Calculated properties

an O vacancy in amorphous In-Ga oxide (In:Ga = 1:2) (180-atom sample no. 3) was studied in DFT (r2SCAN) (remark: a learned potential made the glass; not checked against measurements), where its average relative energy across all O sites, each only locally relaxed, with the most stable configuration found as zero, charge +2 equals 1.60 eV and its standard deviation of the energy over all O sites at charge +2, each only locally relaxed equals 0.71 eV. Within DFT (r2SCAN), an O vacancy in amorphous InGaZnO4 (cooled at 3 K/ps) (168-atom sample no. 1) (remark: a learned potential made the glass; not checked against measurements) is found to have an average relative energy across all O sites, each only locally relaxed, with the most stable configuration found as zero, charge +2 of 1.61 eV and a standard deviation of the energy over all O sites at charge +2, each only locally relaxed of 0.61 eV. interstitial H in amorphous In-Zn-O with an In/Zn atomic ratio of 5/1 (independent structural model 2 with 174 atoms) was studied in DFT (r2SCAN) (remark: a learned potential made the glass; not checked against measurements), where its E_mean over all O sites − E_min (lowest found), charge state +1 equals 0.76 eV and its σ(E) across all O sites at charge +1 equals 0.33 eV. a-In-Ga-Zn-O (In:Ga:Zn = 2:2:1) containing an H_i defect (independent structural model 2 with 168 atoms) was studied in DFT (r2SCAN) (remark: a learned potential made the glass; not checked against measurements), where its E_mean over all O sites − E_min (lowest found), charge state +1 equals 0.91 eV and its σ(E) across all O sites at charge +1 equals 0.38 eV. Within DFT (r2SCAN), an O vacancy in amorphous In-Zn oxide (In:Zn = 2:1) (168-atom sample no. 1) (remark: a learned potential made the glass; not checked against measurements) is found to have an average relative energy across all O sites, each only locally relaxed, with the most stable configuration found as zero, charge +2 of 1.26 eV and a standard deviation of the energy over all O sites at charge +2, each only locally relaxed of 0.57 eV. a-In-Ga-Zn-O (In:Ga:Zn = 1:4:1) containing an H_i defect (independent structural model 4 with 174 atoms) was studied in DFT (r2SCAN) (remark: a learned potential made the glass; not checked against measurements), where its E_mean over all O sites − E_min (lowest found), charge state +1 equals 1.17 eV and its σ(E) across all O sites at charge +1 equals 0.41 eV. interstitial H in amorphous In-Ga-Zn oxide (In:Ga:Zn = 1:3:6) (154-atom sample no. 5) was studied in DFT (r2SCAN) (remark: a learned potential made the glass; not checked against measurements), where its E_mean over all O sites − E_min (lowest found), charge state +1 equals 0.78 eV and its σ(E) across all O sites at charge +1 equals 0.36 eV.